Computed values

crystal & symmetry & method & result \\
\hline
orthorhombic francium ytterbium manganese selenide (FrYbMnSe$_3$) & Cmcm & r2SCAN+rVV10 & nearest neighbours (Mn–Se) 2.46 Å; nearest neighbours (Yb–Se) 2.86 Å; nearest neighbours (Fr–Se) 3.69 Å \\
monoclinic lithium strontium phosphide (Li$_3$SrP$_2$) & C2/m & r2SCAN meta-GGA & nearest neighbours (P–P) 2.25 Å; nearest neighbours (Li–P) 2.45 Å; nearest neighbours (Sr–P) 3.17 Å \\
KAsSeO6 & P312 & r2SCAN meta-GGA & nearest neighbours (Se–O) 1.81 Å; nearest neighbours (As–O) 1.84 Å; nearest neighbours (K–O) 2.72 Å \\
SrAgScF6 & P-31c & r2SCAN meta-GGA & nearest neighbours (Sc–F) 2.02 Å; nearest neighbours (Sr–F) 2.44 Å; nearest neighbours (Ag–F) 2.45 Å \\